r²SCAN+D3(BJ)+SOC gives KScS2 (#194) a theoretical VBM–CBM gap of 2.10 eV.

PBEsol+DMFT predicts that TiRhCoGe (R3m) (+1.6% biaxial strain in the (0001) plane) has a largest screened d-shell local moment in the paramagnetic phase of 1.011 Bohr magnetons and a largest instantaneous d-shell magnetic moment of 1.575 Bohr magnetons.

DFT-r2SCAN gives LiUFe4P4 (#65) an E_f of -0.58 eV per atom.

DFT-r2SCAN predicts that MgCd4S3Se2 (#160) has an elastic Debye temperature θD of 215.3 K.